When monoclinic Sn3HfSSe7 in Cm, monoclinic is calculated with MACE-MPA-0 (machine-learned potential) (remark: doubtful: it includes the strain energy of another functional's geometry), the ΔE_f is -0.6 eV per atom.